DFT results

r²SCAN run on MgTiWO6 (P3), (10-11) surface plane finished: surface energy = 1.20 J/m2
r²SCAN run on Co3Ni3C (P-31m), (0001) surface plane finished: surface energy = 1.71 J/m2
r²SCAN+rVV10 run on Tl4In2Se5 (P21/c), (010) surface plane (remark: perhaps lowered by a distortion) finished: surface energy = 0.32 J/m2
r²SCAN run on Cu3TaO4 (I-4) finished: density = 6.95 g/cm³, energy above competing phases = 38 meV/atom, cohesive energy = 5.48 eV/atom
r²SCAN run on VCo3Pd2 (C2/m), (001) surface plane finished: surface energy = 1.64 J/m2
r²SCAN run on Sc2GaN3 (P63/mmc) finished: energy of formation = -1.43 eV/atom
r²SCAN run on BiRuO4 (P2/c) finished: net moment = 0.00 μB/atom
r²SCAN+rVV10 run on InNbTe3 (P3) (remark: the magnetic order is undecided) finished: net moment = 0.15 μB/atom
r²SCAN+DMFT at 600 K with U = 10 eV and a fixed double counting, paramagnetic run on NiMoN2 (P63/mmc), u: 10.0, double counting: fixed, bands: r2scan, kelvin: 600 finished: paramagnet's gap by DMFT = 0.0 eV, paramagnet's largest lasting local moment along one axis by DMFT = 0.59 μB, largest instantaneous local moment along one axis by DMFT = 1.69 μB
r²SCAN+rVV10 run on Ag2TaXeF11 (C2/c) finished: energy of formation = -2.06 eV/atom
r²SCAN+D3 run on NbCo2 (I4/mmm), (110) surface plane finished: surface energy = 2.66 J/m2
r²SCAN run on Li4BeSe3 (I41/a), (121) surface plane finished: surface energy = 0.27 J/m2